Computed values

At the DFT-r2SCAN level, W at the Zr position (WZr) in zircon-type ZrSiO4 shows a Q_Bader(W), q = +2 of 3.22 e, a Q_Bader(W), q = +1 of 2.92 e, a Q_Bader(W), q = 0 of 2.55 e and a Q_Bader(W), q = -1 of 2.14 e.